Relaxed structures from a DFT study of these cases:
- an N vacancy with added F near the interface of Al2SiO5 on GaN(0001)
- an N vacancy near the interface of Al2SiO5 on GaN(0001)

They can include metastable forms and reference structures, such as a clean host or a free molecule. Learned potentials proposed many of the starting structures, and made any amorphous part.

A periodic cell (Al30FGa75H4N74O76Si15, charge +1, net moment 1 μB), relaxed in r2SCAN:
275
Lattice="11.4785 0 0 -0.4415 11.47 0 0.5053 -0.5656 23.5528" pbc="T T T"
N 3.585 0.933 0.027
N 7.234 8.616 0.045
N 0.993 10.146 0.035
N 0.465 1.673 0.057
N 2.692 3.974 0.082
N 8.07 5.564 0.074
N 10.279 7.857 0.061
N 9.378 10.88 0.075
Ga 8.457 0.734 0.497
Ga 5.381 1.504 0.491
Ga 7.567 3.745 0.543
Ga 3.634 7.544 0.536
Ga 10.682 3.015 0.638
Ga 4.504 4.528 0.573
Ga 1.411 5.307 0.62
Ga 9.872 6.015 0.602
Ga 6.692 6.836 0.622
Ga 5.845 9.842 0.562
Ga 2.814 10.564 0.585
Ga 2.24 2.202 0.681
Ga 0.581 8.342 0.65
Ga 8.933 9.09 0.72
Ga -0.335 11.386 0.708
N 8.466 0.696 2.481
N 5.392 1.455 2.477
N 7.592 3.751 2.512
N 4.508 4.511 2.545
N 3.612 7.572 2.535
N 5.841 9.889 2.531
N 2.286 2.203 2.61
N 10.681 2.991 2.585
N 1.419 5.31 2.573
N 9.82 6.051 2.565
N 6.718 6.82 2.582
N 0.557 8.345 2.587
N 8.942 9.108 2.639
N 2.753 10.627 2.552
N -0.351 11.383 2.628
Ga 5.828 3.24 3.148
Ga 6.711 0.195 3.162
Ga 3.639 0.934 3.181
Ga 0.515 1.708 3.226
Ga 8.902 2.478 3.163
Ga 2.745 4.016 3.169
Ga 11.137 4.778 3.2
Ga 8.041 5.536 3.173
Ga 4.942 6.3 3.165
Ga 1.879 7.075 3.225
Ga 10.27 7.826 3.224
Ga 7.152 8.603 3.199
Ga 4.075 9.35 3.172
Ga 1 10.125 3.228
Ga 9.346 10.906 3.218
N 6.713 0.189 5.133
N 8.911 2.472 5.125
N 5.826 3.241 5.114
N 2.737 4.016 5.129
N 11.137 4.769 5.15
N 8.042 5.533 5.137
N 4.941 6.303 5.131
N 4.065 9.364 5.147
N 3.621 0.946 5.151
N 0.515 1.701 5.174
N 1.864 7.079 5.177
N 10.266 7.84 5.178
N 7.151 8.604 5.157
N 0.988 10.133 5.185
N 9.36 10.898 5.169
Ga 2.285 2.238 5.74
Ga 11.569 -0.084 5.817
Ga 8.479 0.698 5.782
Ga 5.388 1.467 5.752
Ga 10.673 2.989 5.766
Ga 7.589 3.746 5.755
Ga 4.505 4.521 5.751
Ga 1.422 5.288 5.774
Ga 9.812 6.046 5.762
Ga 6.705 6.81 5.757
Ga 3.638 7.579 5.791
Ga 0.552 8.355 5.823
Ga 8.919 9.107 5.786
Ga 5.824 9.872 5.785
Ga 2.753 10.632 5.809
N 8.49 0.689 7.739
N 5.369 1.47 7.723
N 2.242 2.266 7.704
N 10.673 2.988 7.723
N 7.585 3.736 7.718
N 4.497 4.514 7.713
N 1.421 5.297 7.728
N 9.825 6.045 7.71
N 6.701 6.804 7.715
N 3.64 7.578 7.747
N 8.922 9.099 7.746
N 11.568 -0.096 7.796
N 0.567 8.378 7.788
N 5.816 9.871 7.75
N 2.752 10.651 7.811
Ga 6.708 0.197 8.325
Ga 3.579 1.013 8.301
Ga 11.143 4.766 8.34
Ga 8.046 5.538 8.291
Ga 10.267 7.829 8.345
Ga 0.493 1.706 8.357
Ga 8.921 2.477 8.359
Ga 5.81 3.251 8.354
Ga 2.74 4.036 8.355
Ga 4.943 6.283 8.379
Ga 1.882 7.068 8.379
Ga 7.15 8.584 8.358
Ga 4.066 9.34 8.438
Ga 9.347 10.867 8.414
Ga 1.001 10.153 8.48
N 8.072 5.537 10.221
N 6.746 0.194 10.252
N 0.481 1.678 10.33
N 8.942 2.48 10.328
N 5.803 3.228 10.317
N 2.742 4.03 10.335
N 11.164 4.745 10.298
N 4.958 6.212 10.34
N 1.892 7.046 10.318
N 10.293 7.8 10.285
N 7.146 8.559 10.307
N 4.094 9.233 10.403
N 9.335 10.839 10.403
N 1.011 10.156 10.529
Ga 2.224 2.267 10.819
Ga 9.826 6.027 10.844
Ga 7.609 3.797 10.851
Ga 6.723 6.764 10.881
Ga 0.547 8.283 10.937
Ga 5.859 9.86 10.924
Ga 8.486 0.696 10.965
Ga 5.625 1.466 11.045
Ga 10.683 3.007 10.977
Ga 1.412 5.305 10.968
Ga 8.912 9.005 11.008
Ga 11.502 -0.077 11.063
F 3.874 0.594 11.107
Ga 4.501 4.484 11.056
Ga 3.658 7.427 11.101
Ga 2.772 10.209 11.358
H 9.029 8.645 12.486
O 5.999 10.462 12.6
O 2.248 2.079 12.669
O 7.608 3.844 12.697
O 9.8 5.691 12.692
O 6.835 6.392 12.664
O 0.954 8.202 12.738
O 8.401 1.098 12.834
O 5.548 1.846 12.849
O 11.114 0.36 12.905
O 11.107 3.149 12.873
O 4.153 4.112 12.91
O 1.168 5.444 12.864
O 3.569 6.97 12.872
O 3.356 10.003 13.051
Al 0.642 1.775 13.495
Al 7.202 2.292 13.454
Al 11.121 4.823 13.504
Al 8.203 5.451 13.507
Al 3.886 2.198 13.576
Al 2.161 6.612 13.81
Al 9.531 0.167 13.897
O 8.128 10.094 13.996
Si 6.435 10.098 14.082
Si 0.533 8.802 14.183
Al 6.321 7.024 14.263
Si 4.267 4.718 14.448
Si 2.876 10.664 14.431
O 3.51 0.764 14.466
O 5.914 8.647 14.529
O 10.472 8.839 14.47
O 1.291 10.199 14.471
O 8.096 7.026 14.619
O 8.808 4.476 14.848
O 5.553 5.56 14.827
Al 8.808 8.624 14.849
O 7.195 2.389 15.121
O 4.062 3.194 15.122
O 2.95 5.48 15.109
O 1.162 7.526 15.065
O 6.465 -0.298 15.182
O 0.864 1.752 15.161
O 11.214 5.247 15.277
O 9.787 0.745 15.473
O 3.541 10.252 15.912
Si 9.779 4.756 16.038
Al 0.096 6.764 16.437
O 8.588 9.248 16.407
Al 1.067 0.848 16.561
Si 6.696 2.444 16.598
Al 5.615 -0.36 16.682
O 5.314 1.543 16.836
Al 3.637 2.445 16.792
O 10.118 3.373 16.865
O 0.765 10.612 16.91
Al 9.5 1.356 17.02
O 1.788 3.53 17.019
Al 2.785 5.076 16.993
O 9.694 6.121 16.951
O 6.638 3.907 17.22
O 2.709 1.002 17.261
O 1.462 6.209 17.427
O 11.154 8.179 17.371
Al 2.651 10.664 17.442
O 7.783 1.599 17.544
Al 0.241 3.256 17.736
O 4.042 3.932 17.741
O 3.886 6.636 17.694
O 6.702 6.802 17.718
Si 8.136 9.713 17.831
O 6.522 10.149 17.77
O 11.32 1.403 17.886
Si 0.381 9.439 17.981
O 9.373 -0.273 18.222
Al 8.423 6.746 18.224
O 2.014 9.078 18.221
O 4.208 10.854 18.254
Si 5.319 6.926 18.522
Al 2.411 7.352 18.462
Al 5.596 4.115 18.597
O 8.441 8.455 18.817
O 11.31 4.124 19.184
Al 5.44 10.089 19.239
O 11.22 10.188 19.225
Al 10.747 0.155 19.262
O 8.81 5.318 19.266
O 4.961 8.329 19.276
Al 7.541 1.733 19.399
O 9.164 2.552 19.447
O 5.391 5.613 19.549
O 6.2 2.829 19.631
Si 9.746 4.102 19.671
O 7.098 0.083 19.971
O 2.06 6.97 20.058
O 10.676 0.909 20.907
O 5.35 10.037 21.097
O 1.741 -0.363 21.291
O 7.66 1.983 21.344
O 1.412 2.574 21.298
O 10.103 3.826 21.299
O 2.325 4.733 21.305
O 9.383 7.307 21.295
O 6.352 7.509 21.345
O 8.045 9.863 21.346
O 4.606 2.616 21.409
O 0.231 8.654 21.45
O 2.929 9.056 21.358
Al 9.431 2.15 21.543
Si 6.235 2.942 21.514
O 6.692 4.485 21.496
Al 5.669 5.886 21.505
O 0.273 6.029 21.468
Si 2.421 6.36 21.497
O 4.051 6.689 21.501
Al 4.606 8.447 21.532
Si 6.759 10.809 21.488
Al 0.454 4.241 21.556
Al 7.929 8.146 21.696
Al 0.829 0.998 21.755
Al 3.046 3.211 21.787
Si 1.517 9.6 21.809
Si 10.869 7.323 21.854
H 4.041 0.368 22.559
H 8.537 5.012 22.607
H 9.883 10.236 22.609
N 7.179 -0.333 23.259
N 9.461 1.941 23.434
N 6.31 2.701 23.416
N 2.312 6.532 23.368
N 11.688 4.178 23.505
N 5.472 5.728 23.528
N 4.626 8.746 23.497

A periodic cell (Al30FGa75H4N74O76Si15, charge +2), relaxed in r2SCAN:
275
Lattice="11.4785 0 0 -0.4415 11.47 0 0.5053 -0.5656 23.5528" pbc="T T T"
N 3.575 0.918 0.035
N 0.985 10.134 0.038
N 0.455 1.661 0.069
N 2.677 3.96 0.08
N 8.05 5.549 0.092
N 10.269 7.843 0.066
N 7.223 8.591 0.059
N 9.368 10.863 0.086
Ga 8.448 0.716 0.505
Ga 5.373 1.483 0.494
Ga 7.553 3.728 0.55
Ga 3.617 7.524 0.526
Ga 10.67 3.009 0.635
Ga 4.485 4.512 0.574
Ga 1.395 5.295 0.61
Ga 9.86 5.996 0.597
Ga 6.672 6.816 0.63
Ga 0.575 8.325 0.648
Ga 5.836 9.824 0.562
Ga 2.803 10.55 0.587
Ga 2.23 2.19 0.683
Ga 8.923 9.072 0.726
Ga -0.345 11.372 0.713
N 8.451 0.68 2.49
N 5.377 1.437 2.488
N 7.577 3.734 2.521
N 3.594 7.554 2.533
N 5.826 9.872 2.533
N 2.273 2.187 2.619
N 10.667 2.977 2.59
N 4.488 4.495 2.552
N 1.404 5.292 2.575
N 9.804 6.034 2.566
N 6.698 6.803 2.592
N 0.542 8.328 2.589
N 8.925 9.093 2.646
N 2.738 10.613 2.562
N -0.367 11.372 2.636
Ga 5.812 3.228 3.145
Ga 6.697 0.175 3.161
Ga 3.624 0.92 3.184
Ga 0.501 1.696 3.228
Ga 8.889 2.462 3.163
Ga 2.727 3.999 3.172
Ga 11.121 4.763 3.198
Ga 8.025 5.521 3.169
Ga 4.921 6.284 3.164
Ga 1.863 7.057 3.222
Ga 10.253 7.808 3.22
Ga 7.133 8.586 3.2
Ga 4.06 9.328 3.16
Ga 0.98 10.108 3.221
Ga 9.329 10.89 3.217
N 6.698 0.168 5.138
N 8.894 2.455 5.132
N 5.81 3.233 5.118
N 2.717 3.994 5.146
N 8.022 5.52 5.138
N 4.918 6.286 5.137
N 4.047 9.338 5.139
N 3.606 0.929 5.18
N 0.504 1.691 5.189
N 11.117 4.753 5.156
N 1.843 7.061 5.182
N 10.239 7.825 5.178
N 7.124 8.591 5.163
N 0.959 10.116 5.184
N 9.338 10.884 5.172
Ga 5.392 1.459 5.73
Ga 7.576 3.735 5.749
Ga 11.542 -0.095 5.81
Ga 8.46 0.682 5.784
Ga 2.264 2.225 5.754
Ga 10.653 2.975 5.768
Ga 4.485 4.507 5.752
Ga 1.4 5.271 5.774
Ga 9.79 6.03 5.757
Ga 6.683 6.794 5.751
Ga 3.617 7.561 5.792
Ga 0.524 8.335 5.811
Ga 8.893 9.094 5.779
Ga 5.795 9.854 5.787
Ga 2.729 10.591 5.773
N 8.46 0.676 7.75
N 5.373 1.468 7.721
N 10.661 2.969 7.732
N 7.571 3.725 7.718
N 4.473 4.503 7.722
N 1.402 5.267 7.736
N 9.8 6.029 7.71
N 6.673 6.79 7.712
N 8.883 9.09 7.745
N 11.53 -0.096 7.789
N 2.26 2.22 7.78
N 3.613 7.565 7.758
N 0.532 8.363 7.781
N 5.765 9.857 7.763
N 2.722 10.613 7.79
Ga 3.608 0.941 8.103
Ga 6.687 0.172 8.326
Ga 5.801 3.259 8.347
Ga 11.116 4.751 8.336
Ga 8.02 5.53 8.288
Ga 10.226 7.818 8.326
Ga 0.474 1.69 8.372
Ga 8.901 2.465 8.362
Ga 2.726 4.022 8.374
Ga 4.922 6.274 8.379
Ga 1.85 7.052 8.359
Ga 7.108 8.571 8.353
Ga 0.957 10.15 8.445
Ga 9.314 10.854 8.414
Ga 4.018 9.32 8.468
N 8.037 5.538 10.22
N 6.654 0.189 10.259
N 8.908 2.467 10.336
N 5.788 3.257 10.312
N 11.133 4.734 10.297
N 4.929 6.213 10.347
N 1.842 7.051 10.304
N 10.224 7.796 10.276
N 7.067 8.565 10.295
F 3.659 1.127 10.355
N 0.468 1.682 10.35
N 2.721 4.031 10.371
N 0.928 10.183 10.439
N 9.276 10.835 10.412
N 3.977 9.25 10.461
Ga 9.789 6.017 10.832
Ga 0.47 8.297 10.85
Ga 7.589 3.801 10.857
Ga 6.697 6.77 10.896
Ga 5.764 9.851 10.938
Ga 8.417 0.68 10.966
Ga 5.559 1.505 10.993
Ga 2.111 2.362 10.952
Ga 10.643 3.001 10.989
Ga 1.37 5.324 10.952
Ga 8.832 9.003 11.007
Ga 11.449 -0.076 11.058
Ga 4.491 4.495 11.073
Ga 3.616 7.407 11.086
Ga 2.539 10.011 11.5
H 8.912 8.555 12.461
O 1.169 8.631 12.563
O 6.06 10.387 12.604
O 2.285 2.003 12.735
O 7.574 3.832 12.707
O 9.797 5.667 12.671
O 6.852 6.404 12.68
O 8.374 1.087 12.825
O 5.488 1.798 12.816
O 11.119 0.366 12.912
O 11.162 3.156 12.875
O 4.172 4.141 12.943
O 1.156 5.508 12.852
O 3.56 7.037 12.878
O 3.375 10.59 12.975
Al 7.171 2.264 13.443
Al 11.12 4.836 13.51
Al 8.216 5.434 13.513
Al 0.631 1.758 13.56
Al 3.905 2.228 13.629
Al 9.531 0.189 13.89
Al 2.264 6.492 13.865
O 8.194 10.092 13.978
Si 0.655 8.874 14.1
Si 6.505 10.087 14.091
Al 6.408 7.063 14.292
O 10.573 8.84 14.28
Si 4.38 4.727 14.491
Si 2.925 10.848 14.506
O 8.181 7.045 14.601
O 5.957 8.663 14.591
O 1.41 10.221 14.552
O 3.504 0.952 14.755
O 8.879 4.484 14.847
Al 8.933 8.635 14.799
O 5.636 5.604 14.852
O 1.215 7.523 14.902
O 7.223 2.424 15.102
O 4.248 3.217 15.146
O 3.017 5.423 15.136
O 6.545 -0.272 15.156
O 0.882 1.764 15.213
O 11.248 5.29 15.265
O 9.781 0.81 15.441
O 3.64 10.318 15.915
Si 9.826 4.792 16.059
Al 0.157 6.808 16.366
O 8.706 9.276 16.353
Si 6.817 2.45 16.607
Al 5.732 -0.4 16.684
Al 1.207 1.034 16.694
Al 3.884 2.344 16.742
O 5.476 1.493 16.857
O 10.13 3.446 16.942
Al 9.581 1.305 17.036
Al 2.77 5.016 17.044
O 9.739 6.167 16.956
O 0.878 10.763 16.96
O 1.669 3.589 17.105
O 6.677 3.901 17.237
O 11.246 8.302 17.158
O 2.841 1.085 17.393
O 1.5 6.268 17.373
Al 2.741 10.719 17.478
O 7.89 1.617 17.56
O 4.059 3.862 17.711
O 3.915 6.588 17.694
O 6.732 6.795 17.701
O 6.604 10.118 17.733
Si 8.223 9.698 17.783
Al 11.662 3.32 17.882
Si 0.456 9.499 17.907
O 11.336 1.445 17.954
O 9.444 -0.288 18.194
Al 8.445 6.741 18.213
O 2.077 9.1 18.171
O 4.31 10.843 18.256
Al 2.463 7.373 18.439
Si 5.349 6.896 18.508
Al 5.603 4.08 18.6
O 8.515 8.447 18.769
O 4.996 8.309 19.241
Al 5.524 10.05 19.23
O 11.254 10.146 19.187
Al 10.788 0.116 19.29
O 8.791 5.332 19.275
Al 7.553 1.71 19.417
O 11.294 4.151 19.366
O 9.149 2.572 19.531
O 5.413 5.585 19.538
O 6.194 2.783 19.627
Si 9.689 4.128 19.767
O 7.163 0.032 19.953
O 2.065 6.969 20.021
O 10.664 0.888 20.921
O 5.374 10.011 21.085
O 1.724 -0.37 21.291
O 1.393 2.56 21.296
O 2.319 4.719 21.276
O 9.382 7.274 21.301
O 6.347 7.483 21.347
O 7.625 1.928 21.366
O 4.589 2.594 21.411
O 10.025 3.853 21.389
O 2.924 9.056 21.354
O 8.059 9.823 21.365
Si 6.215 2.91 21.527
Al 0.432 4.233 21.502
O 6.675 4.453 21.494
Al 5.655 5.863 21.502
O 0.31 6.045 21.477
Si 2.392 6.349 21.472
O 4.036 6.678 21.487
Al 4.598 8.436 21.54
O 0.217 8.655 21.455
Si 6.78 10.782 21.492
Al 9.405 2.138 21.556
Al 7.926 8.108 21.718
Al 0.817 0.99 21.769
Al 3.028 3.199 21.781
Si 1.51 9.594 21.809
Si 10.868 7.319 21.861
H 4.031 0.356 22.566
H 8.519 4.991 22.625
H 9.871 10.217 22.62
N 7.175 -0.357 23.265
N 9.446 1.922 23.446
N 6.294 2.682 23.429
N 2.304 6.518 23.363
N 11.677 4.168 23.491
N 5.457 5.708 23.527
N 4.616 8.732 23.501

A periodic cell (Al30FGa75H4N74O76Si15, charge +1, net moment 1 μB), relaxed in r2SCAN:
275
Lattice="11.4785 0 0 -0.4415 11.47 0 0.5053 -0.5656 23.5528" pbc="T T T"
N 3.596 0.929 0.027
N 0.473 1.667 0.044
N 7.245 8.616 0.048
N 1.002 10.141 0.029
N 2.701 3.966 0.079
N 8.081 5.561 0.075
N 10.286 7.852 0.055
N 9.388 10.876 0.074
Ga 8.468 0.727 0.504
Ga 5.393 1.502 0.493
Ga 3.648 7.54 0.536
Ga 10.695 3.007 0.645
Ga 7.577 3.743 0.55
Ga 4.513 4.522 0.573
Ga 1.42 5.296 0.623
Ga 9.884 6.011 0.605
Ga 6.704 6.834 0.627
Ga 0.589 8.336 0.646
Ga 5.855 9.842 0.56
Ga 2.824 10.56 0.586
Ga 2.249 2.196 0.682
Ga 8.947 9.086 0.724
Ga -0.324 11.384 0.707
N 8.484 0.693 2.484
N 5.408 1.451 2.479
N 7.61 3.748 2.516
N 4.519 4.505 2.546
N 3.627 7.562 2.532
N 5.859 9.885 2.526
N 2.302 2.196 2.613
N 10.701 2.985 2.592
N 1.436 5.3 2.578
N 9.837 6.044 2.567
N 6.732 6.816 2.585
N 0.572 8.334 2.583
N 8.958 9.104 2.642
N 2.768 10.621 2.555
N -0.335 11.383 2.626
Ga 6.729 0.189 3.162
Ga 3.656 0.929 3.189
Ga 0.536 1.703 3.241
Ga 8.921 2.474 3.173
Ga 5.844 3.239 3.153
Ga 2.761 4.005 3.186
Ga 11.154 4.773 3.212
Ga 8.058 5.533 3.181
Ga 4.957 6.291 3.174
Ga 1.895 7.065 3.231
Ga 10.285 7.819 3.23
Ga 7.167 8.598 3.207
Ga 4.094 9.34 3.166
Ga 1.009 10.117 3.223
Ga 9.364 10.902 3.223
N 6.742 0.181 5.128
N 8.938 2.471 5.135
N 5.851 3.244 5.114
N 8.063 5.534 5.143
N 4.961 6.29 5.14
N 4.093 9.345 5.134
N 3.649 0.935 5.168
N 0.547 1.699 5.192
N 2.759 3.998 5.152
N 11.159 4.766 5.162
N 1.884 7.066 5.184
N 10.281 7.833 5.183
N 7.168 8.599 5.165
N 0.993 10.122 5.175
N 9.384 10.896 5.173
Ga 5.433 1.469 5.743
Ga 11.588 -0.084 5.832
Ga 8.504 0.694 5.791
Ga 2.311 2.225 5.783
Ga 10.702 2.986 5.787
Ga 7.612 3.749 5.763
Ga 4.526 4.51 5.778
Ga 1.446 5.275 5.8
Ga 9.832 6.04 5.778
Ga 6.723 6.804 5.772
Ga 3.661 7.567 5.8
Ga 0.568 8.344 5.825
Ga 8.937 9.107 5.794
Ga 5.842 9.871 5.792
Ga 2.766 10.595 5.775
N 8.52 0.693 7.744
N 5.428 1.479 7.705
N 10.72 2.987 7.742
N 7.613 3.745 7.72
N 4.519 4.501 7.742
N 9.846 6.043 7.728
N 6.717 6.802 7.73
N 11.589 -0.086 7.808
N 2.312 2.209 7.782
N 1.455 5.27 7.756
N 3.665 7.568 7.755
N 0.584 8.364 7.787
N 8.939 9.107 7.753
N 5.833 9.88 7.758
N 2.761 10.593 7.75
Ga 3.667 0.92 8.153
Ga 6.745 0.202 8.35
Ga 8.067 5.54 8.319
Ga 0.53 1.705 8.425
Ga 8.951 2.488 8.357
Ga 5.851 3.257 8.384
Ga 2.772 4.003 8.422
Ga 11.167 4.768 8.368
Ga 4.958 6.274 8.409
Ga 1.907 7.058 8.388
Ga 10.281 7.835 8.352
Ga 7.165 8.586 8.366
Ga 4.085 9.329 8.448
Ga 9.369 10.875 8.435
Ga 1.011 10.146 8.464
F 4.042 0.52 10.051
N 6.778 0.224 10.278
N 8.948 2.515 10.303
N 11.174 4.776 10.338
N 8.087 5.555 10.253
N 1.912 7.064 10.324
N 10.303 7.835 10.29
N 7.149 8.573 10.312
N 0.45 1.721 10.394
N 5.85 3.258 10.354
N 2.749 4.013 10.389
N 4.954 6.224 10.371
N 4.093 9.273 10.424
N 9.342 10.863 10.428
N 1.014 10.189 10.499
Ga 7.633 3.797 10.9
Ga 9.839 6.069 10.858
Ga 6.722 6.779 10.887
Ga 0.573 8.317 10.916
Ga 5.871 9.893 10.922
Ga 8.493 0.753 10.963
Ga 5.603 1.487 11.047
Ga 2.222 2.244 11.024
Ga 10.66 3.039 10.989
Ga 1.449 5.316 10.967
Ga 8.914 9.029 11.012
Ga 11.513 -0.047 11.074
Ga 4.509 4.472 11.097
Ga 3.666 7.477 11.122
Ga 2.791 10.395 11.277
O 4.701 1.494 12.528
H 8.99 8.644 12.495
O 6.028 10.416 12.621
O 7.834 3.884 12.726
O 9.849 5.813 12.737
O 6.841 6.413 12.682
O 0.929 8.198 12.712
O 8.476 1.209 12.799
O 1.986 2.359 12.892
O 1.228 5.439 12.879
O 3.602 7.091 12.914
O 11.106 0.35 12.961
O 10.898 3.191 12.965
O 4.186 4.168 12.954
O 3.279 10.307 13.015
Al 11.158 4.889 13.478
Al 8.239 5.515 13.482
Al 0.463 1.834 13.615
Al 3.636 2.211 13.648
Al 9.499 0.198 13.829
Al 2.236 6.59 13.834
Al 8.226 2.622 13.967
O 8.167 10.144 14.022
Si 6.455 10.129 14.11
Si 0.518 8.738 14.165
Al 6.321 7.016 14.289
Si 4.321 4.695 14.492
O 10.466 8.694 14.503
O 1.235 10.131 14.502
Si 2.749 10.765 14.457
O 6.034 8.657 14.604
O 3.104 0.874 14.686
O 8.113 6.965 14.662
O 8.81 4.328 14.836
Al 8.789 8.6 14.834
O 5.581 5.567 14.89
O 6.832 2.498 14.953
O 2.996 5.489 15.137
O 1.192 7.487 15.05
O 6.471 -0.276 15.205
O 9.312 1.344 15.166
O 4.022 3.197 15.168
O 0.474 1.668 15.301
O 11.168 5.27 15.265
O 3.51 10.322 15.894
Si 9.766 4.77 16.041
Al 0.112 6.786 16.407
O 8.615 9.316 16.362
Si 6.589 2.471 16.506
Al 1.11 0.871 16.63
Al 5.589 -0.354 16.679
O 5.257 1.531 16.849
Al 3.607 2.436 16.826
Al 9.466 1.518 16.928
O 10.103 3.405 16.882
O 9.625 6.127 16.923
O 0.77 10.626 16.925
O 1.766 3.51 16.961
Al 2.782 5.073 16.988
O 6.56 3.918 17.184
O 2.69 1.021 17.407
O 7.737 1.66 17.438
O 1.445 6.194 17.426
O 11.153 8.177 17.361
Al 2.643 10.663 17.472
Al 0.242 3.259 17.737
O 3.87 6.642 17.71
O 6.69 6.817 17.729
O 6.512 10.148 17.749
O 3.989 3.924 17.789
Si 8.129 9.745 17.786
O 11.287 1.425 17.878
Si 0.357 9.447 17.985
O 9.354 -0.209 18.105
Al 8.404 6.76 18.235
O 1.988 9.076 18.243
O 4.208 10.829 18.256
Si 5.306 6.927 18.534
Al 2.386 7.343 18.474
Al 5.569 4.111 18.599
O 8.449 8.49 18.767
Al 10.695 0.192 19.217
O 11.308 4.129 19.176
Al 5.454 10.084 19.234
O 11.148 10.204 19.197
Al 7.534 1.743 19.336
O 8.817 5.331 19.264
O 4.963 8.33 19.294
O 9.148 2.564 19.365
O 6.199 2.828 19.618
O 5.388 5.61 19.552
Si 9.738 4.097 19.658
O 7.12 0.085 19.938
O 2.058 6.96 20.074
O 10.658 0.917 20.884
O 5.365 10.052 21.09
O 1.726 -0.377 21.274
O 7.67 1.979 21.319
O 1.412 2.568 21.287
O 10.093 3.796 21.279
O 2.329 4.728 21.308
O 9.384 7.327 21.282
O 6.365 7.512 21.342
O 8.055 9.871 21.335
O 4.615 2.617 21.405
O 0.246 8.637 21.438
O 2.942 9.063 21.35
Si 6.246 2.939 21.505
O 6.706 4.482 21.486
Al 5.687 5.886 21.511
O 0.236 6.005 21.453
Si 2.447 6.351 21.506
O 4.069 6.69 21.5
Al 4.619 8.454 21.522
Si 6.774 10.826 21.474
Al 9.427 2.134 21.564
Al 0.45 4.232 21.555
Al 0.821 0.99 21.737
Al 7.936 8.157 21.707
Al 3.05 3.202 21.784
Si 10.869 7.315 21.846
Si 1.524 9.593 21.804
H 4.053 0.363 22.559
H 8.546 5.007 22.608
H 9.893 10.231 22.608
N 7.192 -0.33 23.252
N 9.469 1.935 23.443
N 6.323 2.697 23.41
N 2.321 6.524 23.364
N 11.695 4.17 23.504
N 5.485 5.723 23.526
N 4.637 8.744 23.492
